Calculated properties

RbLi2InBr5Cl (P1) / DFT-r2SCAN / maximum zone-centre vibrational frequency of the computational cell 281.9 cm^-1 / E_mix (ref. RbLi₂InCl₆ and RbLi₂InBr₆, both R-3) 0.880 meV atom⁻¹
K3Na2AgTe3 (Amm2) / SevenNet-l3i5 (machine-learned potential) / maximum zone-centre vibrational frequency of the computational cell 149.2 cm^-1